DFT results

An O atom (bonded to 3 Ga and 1 Zn at 1.90 to 2.15 Å) in amorphous In-Ga-Zn-O (In:Ga:Zn = 1:3:2) (defect-free quenched configuration #8) was studied in r²SCAN with semicore states (remark: such values missed their lab check; a learned potential made the glass), where its ¹⁷O quadrupolar coupling constant C_Q equals 2.85 MHz.
Within HSE06 on r²SCAN geometries, an O atom (bonded to 3 Ga; 3.20 Å from the defect) at an O vacancy (charge 0; the missing O was bonded to 1 Ga and 2 Zn; nearest metals Ga at 1.5 Å, Zn at 1.6 Å, Zn at 2.5 Å, Ga at 3.2 Å and Ga at 3.5 Å) in amorphous gallium-zinc oxide (5:1 Ga:Zn) (remark: such values missed their lab check; a learned potential made the glass) is found to have a ¹⁷O quadrupolar coupling constant C_Q of 6.61 MHz.
Within HSE06 on r²SCAN geometries, an O atom (bonded to 3 In and 1 Zn; 2.97 Å from the defect) at an O vacancy holding one H (charge -1; as H on metal; the missing O was bonded to 3 In; nearest metals In at 1.8 Å, In at 2.3 Å, In at 2.5 Å, Zn at 2.9 Å and Ga at 3.0 Å) in amorphous In-Ga-Zn-O (In:Ga:Zn = 2:3:1) (remark: such values missed their lab check; a learned potential made the glass; metals trap two of the electrons, and in HSE06 such forms are almost never as stable as charge +1) is found to have a ¹⁷O quadrupolar coupling constant C_Q of -3.24 MHz.
An O atom (bonded to 2 In and 1 Ga; to 1 In and 2 Ga without the defect; 1.54 Å from the defect) at an O vacancy holding two H (charge +2; as one H on metal and a hydroxyl; the missing O was bonded to 2 In and 1 Ga; nearest metals Ga at 1.9 Å, In at 2.3 Å, In at 2.4 Å, In at 3.4 Å and Ga at 3.5 Å) in amorphous indium-gallium oxide (1:2 In:Ga) was studied in HSE06 on r²SCAN geometries (remark: such values missed their lab check; a learned potential made the glass; includes a lasting rearrangement of the glass), where its ¹⁷O quadrupolar coupling constant C_Q equals 5.12 MHz.
Within LAK on r²SCAN geometries, an O atom (bonded to 3 Ga; 3.09 Å from the defect) at interstitial H (charge +1; as a hydroxyl; nearest metals Ga at 2.4 Å, Ga at 2.5 Å, Ga at 2.6 Å, Ga at 2.8 Å and Ga at 3.1 Å) in amorphous indium-gallium oxide (1:5 In:Ga) (remark: such values missed their lab check; a learned potential made the glass; includes a lasting rearrangement of the glass) is found to have a ¹⁷O quadrupolar coupling constant C_Q of 6.77 MHz.
An O atom (bonded to 2 In, 1 Ga and 1 Zn; 2.51 Å from the defect) at interstitial H (charge -1; as a hydroxyl; nearest metals Zn at 2.4 Å, In at 2.5 Å, Zn at 2.7 Å, In at 2.8 Å and In at 3.0 Å) in amorphous In-Ga-Zn oxide (In:Ga:Zn = 4:1:1) was studied in r2SCAN (remark: such values missed their lab check; a learned potential made the glass; it may ionize in a larger cell; metals trap two of the electrons, and in HSE06 such forms are almost never as stable as charge +1), where its ¹⁷O quadrupolar coupling constant C_Q equals -1.79 MHz and its asymmetry parameter of the nuclear quadrupole interaction equals 0.84.
Within r2SCAN, an O atom (bonded to 3 Ga; 3.15 Å from the defect) (the lower in coupling of 2 such) at an O vacancy holding two H (charge +2; as one H on metal and a hydroxyl; the missing O was bonded to 3 Ga; nearest metals Ga at 1.7 Å, Ga at 2.1 Å, Ga at 2.9 Å, Ga at 3.3 Å and Ga at 3.4 Å) in amorphous Ga2O3 (a-Ga2O3) (remark: such values missed their lab check; a learned potential made the glass) is found to have a ¹⁷O quadrupolar coupling constant C_Q of 4.69 MHz and an asymmetry parameter of the nuclear quadrupole interaction of 0.78.
An O atom (bonded to 1 In and 2 Ga; 2.52 Å from the defect) at an O vacancy with one H 2.6 Å away (charge -1; as H on metal; the missing O was bonded to 3 In and 1 Ga; the metals nearest to the vacant site are In at 1.7 Å, Ga at 2.2 Å, In at 2.2 Å, Ga at 2.5 Å and Ga at 3.5 Å) in amorphous indium-gallium oxide (2:1 In:Ga) was studied in HSE06 on r²SCAN geometries (remark: such values missed their lab check; a learned potential made the glass; metals trap two of the electrons, and in HSE06 such forms are almost never as stable as charge +1), where its ¹⁷O quadrupolar coupling constant C_Q equals 6.85 MHz.
Within LAK on r²SCAN geometries, an O atom (bonded to 1 Ga and 2 Zn; 3.39 Å from the defect) at an O vacancy (charge +2; the missing O was bonded to 2 Ga and 1 Zn; nearest metals Ga at 1.9 Å, Ga at 2.0 Å, Zn at 2.0 Å, Zn at 3.2 Å and Ga at 3.3 Å) in amorphous gallium-zinc oxide (2:1 Ga:Zn) (remark: such values missed their lab check; a learned potential made the glass; includes a lasting rearrangement of the glass) is found to have a ¹⁷O quadrupolar coupling constant C_Q of 4.81 MHz.
Within HSE06 on r²SCAN geometries, an O atom (bonded to 1 In and 3 Zn; 3.37 Å from the defect) at an O vacancy with one H 4.1 Å away (charge -1; as H on metal; the missing O was bonded to 2 In and 2 Zn; the metals nearest to the vacant site are Zn at 1.6 Å, In at 1.8 Å, In at 2.5 Å, In at 3.1 Å and Zn at 3.3 Å) in amorphous indium-zinc oxide (1:1 In:Zn) (remark: such values missed their lab check; a learned potential made the glass; metals trap two of the electrons, and in HSE06 such forms are almost never as stable as charge +1) is found to have a ¹⁷O quadrupolar coupling constant C_Q of 3.32 MHz.
An O atom (bonded to 2 Ga and 1 Zn; 3.88 Å from the defect) at interstitial H (charge -1; as a hydroxyl; nearest metals Zn at 2.4 Å, Zn at 2.5 Å, Zn at 2.5 Å, Ga at 2.5 Å and Zn at 2.9 Å) in amorphous In-Ga-Zn oxide (In:Ga:Zn = 1:1:2) was studied in r2SCAN (remark: such values missed their lab check; a learned potential made the glass; it may ionize in a larger cell; metals trap two of the electrons, and in HSE06 such forms are almost never as stable as charge +1), where its ¹⁷O quadrupolar coupling constant C_Q equals 5.36 MHz and its asymmetry parameter of the nuclear quadrupole interaction equals 0.19.
An O atom (bonded to 2 In and 2 Ga at 1.87 to 2.46 Å) in amorphous In-Ga-Zn-O (In:Ga:Zn = 3:2:1) (defect-free quenched configuration #3) was studied in LAK on r²SCAN geometries (remark: such values missed their lab check; a learned potential made the glass; the sign means little, as η is near 1), where its ¹⁷O quadrupolar coupling constant C_Q equals 3.25 MHz.
An O atom (bonded to 1 Ga and 2 Zn; 3.88 Å from the defect) at interstitial H (charge -1; as a hydroxyl; nearest metals Zn at 2.4 Å, In at 2.4 Å, Zn at 2.4 Å, In at 2.5 Å and Zn at 2.9 Å) in amorphous In-Ga-Zn oxide (In:Ga:Zn = 5:1:6) was studied in r2SCAN (remark: such values missed their lab check; a learned potential made the glass; the structure isn't a minimum in HSE06; it may ionize in a larger cell; metals trap two of the electrons, and in HSE06 such forms are almost never as stable as charge +1), where its ¹⁷O quadrupolar coupling constant C_Q equals 5.54 MHz and its asymmetry parameter of the nuclear quadrupole interaction equals 0.32.
Within r²SCAN with semicore states, an O atom (bonded to 1 In and 2 Zn at 1.95 to 2.12 Å) in amorphous indium-zinc oxide (1:3 In:Zn) (defect-free quenched configuration #7) (remark: such values missed their lab check; a learned potential made the glass; the sign means little, as η is near 1) is found to have a ¹⁷O quadrupolar coupling constant C_Q of -2.27 MHz.
An O atom (bonded to 1 In, 1 Ga and 2 Zn; 3.32 Å from the defect) at interstitial H (charge +1; as a hydroxyl; nearest metals In at 2.6 Å, Zn at 2.7 Å, In at 2.8 Å, Zn at 2.9 Å and In at 3.0 Å) in amorphous In-Ga-Zn oxide (In:Ga:Zn = 1:2:1) was studied in r2SCAN (remark: such values missed their lab check; a learned potential made the glass; the sign means little, as η is near 1), where its ¹⁷O quadrupolar coupling constant C_Q equals 3.28 MHz and its asymmetry parameter of the nuclear quadrupole interaction equals 0.98.
Within r2SCAN, an O atom (bonded to 2 Ga and 1 Zn; to 1 In, 2 Ga and 1 Zn without the defect; 3.20 Å from the defect) at an O vacancy with one H 2.6 Å away (charge -1; as H on metal; the missing O was bonded to 2 In and 1 Zn; the metals nearest to the vacant site are In at 1.5 Å, In at 1.9 Å, Zn at 3.3 Å, Zn at 3.4 Å and Zn at 3.5 Å) in reduced-density amorphous InGaZnO4 (ρ = 5.53 g cm⁻³) (remark: such values missed their lab check; a learned potential made the glass; the structure isn't a minimum in HSE06; metals trap two of the electrons, and in HSE06 such forms are almost never as stable as charge +1) is found to have a ¹⁷O quadrupolar coupling constant C_Q of 3.60 MHz and an asymmetry parameter of the nuclear quadrupole interaction of 0.51.
Within HSE06 on r²SCAN geometries, an O atom (bonded to 2 In and 1 Zn; 3.97 Å from the defect) at interstitial H (charge +1; as a hydroxyl; nearest metals Ga at 2.4 Å, Zn at 2.4 Å, Ga at 2.9 Å, Zn at 3.0 Å and In at 3.3 Å) in amorphous In-Ga-Zn-O (In:Ga:Zn = 2:1:2) (remark: such values missed their lab check; a learned potential made the glass) is found to have a ¹⁷O quadrupolar coupling constant C_Q of 5.43 MHz.
An O atom (bonded to 2 Ga and 1 Zn; 2.53 Å from the defect) at an O vacancy with one H 2.4 Å away (charge -1; as H on metal; the missing O was bonded to 1 Ga and 2 Zn; the metals nearest to the vacant site are Ga at 1.4 Å, Zn at 1.6 Å, Zn at 1.7 Å, Ga at 3.3 Å and Ga at 3.4 Å) in amorphous gallium-zinc oxide (1:1 Ga:Zn) was studied in r2SCAN (remark: such values missed their lab check; a learned potential made the glass; metals trap two of the electrons), where its ¹⁷O quadrupolar coupling constant C_Q equals 3.39 MHz and its asymmetry parameter of the nuclear quadrupole interaction equals 0.11.
An O atom (bonded to 1 In and 3 Zn; 2.93 Å from the defect) at interstitial H (charge -1; as a hydroxyl; nearest metals Zn at 2.7 Å, In at 2.7 Å, Zn at 2.8 Å, Zn at 3.1 Å and Zn at 3.1 Å) in amorphous indium-zinc oxide (1:2 In:Zn) was studied in LAK on r²SCAN geometries (remark: such values missed their lab check; a learned potential made the glass; it may ionize in a larger cell; metals trap two of the electrons, and in HSE06 such forms are almost never as stable as charge +1; includes a lasting rearrangement of the glass), where its ¹⁷O quadrupolar coupling constant C_Q equals 1.86 MHz.
Within HSE06 on r²SCAN geometries, an O atom (bonded to 3 In; 3.99 Å from the defect) at interstitial H (charge -1; as H on metal; nearest metals Zn at 1.7 Å, In at 1.9 Å, Zn at 2.6 Å, In at 3.2 Å and In at 3.3 Å) in amorphous In-Ga-Zn-O (In:Ga:Zn = 5:1:3) (remark: such values missed their lab check; a learned potential made the glass; usually not the lowest form at this charge; includes a lasting rearrangement of the glass) is found to have a ¹⁷O quadrupolar coupling constant C_Q of 4.30 MHz.
An O atom (bonded to 1 In and 2 Ga at 1.83 to 2.16 Å) in amorphous indium-gallium oxide (1:1 In:Ga) (defect-free quenched configuration #8) was studied in LAK on r²SCAN geometries (remark: such values missed their lab check; a learned potential made the glass), where its ¹⁷O quadrupolar coupling constant C_Q equals 4.89 MHz.
Within LAK on r²SCAN geometries, an O atom (bonded to 2 In and 1 Ga at 1.86 to 2.19 Å) in amorphous In-Ga-Zn-O (In:Ga:Zn = 3:1:1) (defect-free quenched configuration #6) (remark: such values missed their lab check; a learned potential made the glass) is found to have a ¹⁷O quadrupolar coupling constant C_Q of 4.71 MHz.
An O atom (bonded to 2 In and 2 Zn; 3.31 Å from the defect) at an O vacancy with one H 3.6 Å away (charge -1; as H on metal; the missing O was bonded to 1 In, 2 Ga and 1 Zn; the metals nearest to the vacant site are Ga at 1.3 Å, In at 1.7 Å, Zn at 2.7 Å, Ga at 3.1 Å and Zn at 3.3 Å) in amorphous In-Ga-Zn-O (In:Ga:Zn = 2:1:3) was studied in LAK on r²SCAN geometries (remark: such values missed their lab check; a learned potential made the glass; metals trap two of the electrons, and in HSE06 such forms are almost never as stable as charge +1; the sign means little, as η is near 1), where its ¹⁷O quadrupolar coupling constant C_Q equals -2.31 MHz.
An O atom (bonded to 4 Zn; 3.32 Å from the defect) at interstitial H (charge -1; as H on metal; nearest metals Zn at 1.6 Å, Zn at 1.8 Å, Ga at 3.2 Å, Ga at 3.4 Å and Zn at 3.5 Å) in amorphous Ga-Zn oxide (Ga:Zn = 1:2) was studied in HSE06 on r²SCAN geometries (remark: such values missed their lab check; a learned potential made the glass; usually not the lowest form at this charge; includes a lasting rearrangement of the glass), where its ¹⁷O quadrupolar coupling constant C_Q equals 1.60 MHz.
Within LAK on r²SCAN geometries, an O atom (bonded to 4 In; 3.36 Å from the defect) at interstitial H (charge +1; as a hydroxyl; nearest metals In at 2.4 Å, In at 2.6 Å, In at 2.7 Å, In at 2.8 Å and In at 3.1 Å) in amorphous In-Ga-Zn oxide (In:Ga:Zn = 10:1:1) (remark: such values missed their lab check; a learned potential made the glass; the sign means little, as η is near 1) is found to have a ¹⁷O quadrupolar coupling constant C_Q of 2.72 MHz.
Within LAK on r²SCAN geometries, an O atom (bonded to 4 Zn; 3.05 Å from the defect) at an O vacancy (charge +2; the missing O was bonded to 4 Zn; nearest metals Zn at 2.2 Å, Zn at 2.2 Å, Zn at 2.3 Å, Zn at 2.6 Å and In at 2.9 Å) in amorphous In-Zn oxide (In:Zn = 1:5) (remark: such values missed their lab check; a learned potential made the glass) is found to have a ¹⁷O quadrupolar coupling constant C_Q of 4.10 MHz.
Within r²SCAN with semicore states, an O atom (bonded to 3 Ga at 1.86 to 2.00 Å) in amorphous In-Ga-Zn-O (In:Ga:Zn = 1:3:6) (defect-free quenched configuration #5) (remark: such values missed their lab check; a learned potential made the glass) is found to have a ¹⁷O quadrupolar coupling constant C_Q of 3.72 MHz.
Within r2SCAN, an O atom (bonded to 1 In, 1 Ga and 1 Zn; 3.48 Å from the defect) at an O vacancy (charge 0; the missing O was bonded to 1 In, 1 Ga and 1 Zn; nearest metals In at 2.3 Å, Zn at 2.3 Å, Ga at 2.6 Å, Ga at 2.6 Å and Zn at 3.2 Å) in amorphous In-Ga-Zn-O (In:Ga:Zn = 1:4:1) (remark: such values missed their lab check; a learned potential made the glass; it may ionize in a larger cell; includes a lasting rearrangement of the glass) is found to have a ¹⁷O quadrupolar coupling constant C_Q of 4.25 MHz and an asymmetry parameter of the nuclear quadrupole interaction of 0.63.
An O atom (bonded to 3 In; 3.84 Å from the defect) at interstitial H (charge -1; as a hydroxyl; nearest metals Zn at 2.4 Å, Zn at 2.5 Å, Zn at 2.5 Å, Zn at 2.6 Å and In at 3.0 Å) in amorphous indium-zinc oxide (2:1 In:Zn) was studied in r2SCAN (remark: such values missed their lab check; a learned potential made the glass; it may ionize in a larger cell; metals trap two of the electrons, and in HSE06 such forms are almost never as stable as charge +1), where its ¹⁷O quadrupolar coupling constant C_Q equals 4.49 MHz and its asymmetry parameter of the nuclear quadrupole interaction equals 0.31.
Within LAK on r²SCAN geometries, an O atom (bonded to 1 Ga and 2 Zn; 3.96 Å from the defect) at an O vacancy (charge +2; the missing O was bonded to 4 Zn; nearest metals Zn at 2.1 Å, Zn at 2.4 Å, Zn at 2.6 Å, Zn at 3.0 Å and Ga at 3.2 Å) in amorphous Ga-Zn oxide (Ga:Zn = 1:5) (remark: such values missed their lab check; a learned potential made the glass; includes a lasting rearrangement of the glass) is found to have a ¹⁷O quadrupolar coupling constant C_Q of 3.11 MHz.
An O atom (bonded to 2 In and 1 Ga; 3.35 Å from the defect) at an O vacancy (charge 0; the missing O was bonded to 3 In and 1 Ga; nearest metals In at 1.7 Å, In at 2.0 Å, Ga at 2.4 Å, In at 2.7 Å and In at 3.6 Å) in amorphous In-Ga oxide (In:Ga = 3:1) was studied in r2SCAN (remark: such values missed their lab check; a learned potential made the glass), where its ¹⁷O quadrupolar coupling constant C_Q equals 4.62 MHz and its asymmetry parameter of the nuclear quadrupole interaction equals 0.49.